First-principles data

Ga$_6$As$_2$PSb$_3$ [P31m] | r2SCAN meta-GGA (remark: doubtful: it includes the strain energy of another functional's geometry) | energy of mixing ΔE$_{mix}$ (reference states: Ga$_2$AsSb and Ga$_2$PSb, both in space group P3m1) -1.392 meV atom⁻¹
TaWGeSi3 [Amm2] | PET-OMat-S (machine-learned potential) | lowest optical-branch frequency at the BZ center (negative for an imaginary mode) 127.5 cm⁻¹
β-Zn$_2$V$_2$O$_7$ [C2/m] | DFT (PBEsol) | minimum interatomic distance 1.701 Å
AlBN$_2$ [P3m1], (11-20) facet, 7.1 Å film | HSE06 hybrid DFT | computed bandgap 3.62 eV
HfSnSSe$_3$ [P3m1], substitutional As on the Se site ($\mathrm{As_{Se}}$) (site 1 of 3), 1 in 12 | MACE-MPA-0+D3(BJ) (machine-learned potential) | substitution energy 1.80 eV
HfZrTi$_2$Si$_3$Ge [Pm] | PET-OMAD-S (machine-learned potential) | volume per atom 16.1 Å³ per atom
W$_4$Se$_5$Te$_3$ [P3m1], substitutional As on the Te site ($\mathrm{As_{Te}}$) (site 2 of 3), 1 in 9 | PBE+D3(BJ) | a-axis lattice constant 3.351 Å | c 26.00 Å | ⟨d$_{NN}$⟩ (dopant site, 3-fold coordination) 2.551 Å | atomic volume change ΔΩ/Ω$_0$ -1.135 %
Lu$_2$GaAlO$_6$ [R3] | DFT (PBEsol) | a-axis lattice constant 5.281 Å | c 13.97 Å | ρ 8.010 g/cm3 | average nearest-neighbor distance 1.993 Å | mean interatomic distance between gallium and its 6 nearest neighbouring atoms 2.056 Å
W$_2$MoSi$_6$ [C2/m], neutral vacant W site ($\mathrm{Va_{W}}$), 27-atom cell, from the pure elements | DFT-LDA (remark: doubtful: it includes the strain energy of another functional's geometry) | formation energy 3.55 eV
NbNiSi [F-43m] | DFT (PBEsol) | a-axis lattice constant 5.614 Å | ρ 6.744 g/cm3 | average nearest-neighbor distance 2.431 Å | minimum interatomic distance 2.431 Å
CoNi$_3$ [I4/mmm] | MEAM (force field) | Voigt–Reuss–Hill shear modulus 93.21 GPa | Young's modulus (Voigt–Reuss–Hill average) 241.2 GPa | c$_{11}$ 272.4 GPa | c$_{12}$ 156.9 GPa | c$_{13}$ 155.9 GPa | c$_{33}$ 272.7 GPa
VNiSi [F-43m], (110) facet, 3.8 Å film | DFT (PBEsol) | net magnetization 0.33 μB/atom
V$_2$TaMoC$_4$ [C2/m], (010) facet, 4.5 Å film | PET-OMAD-S (machine-learned potential) | γ$_{surf}$ 3.16 J m⁻²
Sn$_3$Se$_4$S$_2$ [P-1], free-standing 2D crystal, 2 layers | r2SCAN+D3(BJ) | average nearest-neighbor distance 2.633 Å | thickness between the outermost atoms 9.376 Å | average spacing between adjacent layers 6.187 Å
wurtzite CdS [P63mc], (11-20) surface, 6.2 Å film | PET-OMAD-S (machine-learned potential) | γ$_{surf}$ 0.41 J m⁻²
WMoSeSTe$_2$ [P3m1], substitutional As on the Se site ($\mathrm{As_{Se}}$), 1 in 4 | TPSS (remark: doubtful: it includes the strain energy of another functional's geometry) | substitution energy 1.37 eV
LuGaO$_3$ [R3c] | DFT (PBE) | volume per atom 11.8 Å³ per atom
trigonal AlAs3BIn [P3m1], (11-20) surface, slab thickness = 3.9 Å | DFT (PBE) | conduction band minimum below the vacuum level 3.94 eV
Sn3Ge3Si2 [Fmm2] | DFT (PBEsol) | ρ 4.990 g/cm3 | average nearest-neighbor distance 2.504 Å | a-axis lattice constant 8.393 Å | length of lattice vector b 8.416 Å | c 11.88 Å | mean interatomic distance between germanium and its 4 nearest neighbouring atoms 2.544 Å
Mo2ReS5Se, sheet | DFT (PBEsol) | formation energy -0.73 eV per atom
WMo [Imma], (001) facet, 8.9 Å film | MACE-MPA-0 (machine-learned potential) | γ$_{surf}$ 3.04 J m⁻²
SnGeSi$_4$N$_8$ [Pm], neutral Sn-on-Si antisite defect ($\mathrm{Sn_{Si}}$) (site 1 of 4), 28-atom cell | AM05 | computed largest E$_g$ near the Fermi energy 2.880 eV | computed HOMO-LUMO gap 2.880 eV
VO$_2$(R), (001) facet, 5.7 Å film | DFT (PBE) | work function φ 4.83 eV; vs measured: VO2 (P21/c): work function 4.81 eV
Sr2TiSnO6 [Fm-3m] | PW91 | volume per atom 13.0 Å³ per atom
In$_2$TeSe [P6$_3$mc], free-standing 2D crystal, 1 layer | MACE-MPA-0+D3(BJ) (machine-learned potential) | formation energy -0.30 eV per atom
TiWTa$_2$Ge$_4$Si$_4$ [C222] | DFT (PBE) (remark: doubtful: it includes the strain energy of another functional's geometry) | formation energy -0.25 eV per atom
Ru$_2$PSb [Pmn2$_1$] | MACE-MPA-0 (machine-learned potential) | volume per atom 15.8 Å³ per atom
Al$_5$As$_4$Sb [I-4m2], (100) facet, 8.2 Å film | HSE06 hybrid DFT | computed E$_g$ (direct) 1.890 eV
InGaN$_2$ [P-4m2] | PET-MAD-S 1.6 (machine-learned potential) | K$_0$ 160 GPa
MnP-type IrSi [Pnma], (001) surface, 9.4 Å film | DFT (PBEsol) | mean density of states in a window of roughly ±0.2 eV centred on E$_F$ 0.492 states/eV per atom
Li$_2$GeSe$_2$S [Cc] | DFT (PBEsol) (remark: doubtful: it includes the strain energy of another functional's geometry) | energy of mixing ΔE$_{mix}$ (reference states: Li$_2$GeS$_3$ and Li$_2$GeSe$_3$, both in space group Cc) 17.94 meV atom⁻¹
MnCoAl2, (110) film, about 8 Å thick, with Sn for the outermost Al | r2SCAN meta-GGA | net magnetization 0.73 μB/atom